DFT results

DFT-r2SCAN gives AlGaInSb3 (Pmm2, no. 25) a ρ_calc of 5.140 g/cm³, a mean distance to the closest neighbouring atom of 2.694 Å, a lattice parameter a of 4.445 Å, a b lattice parameter of 13.35 Å, a c of 6.281 Å and a mean distance d_avg of the 4 nearest atoms from the Sb site of 2.724 Å.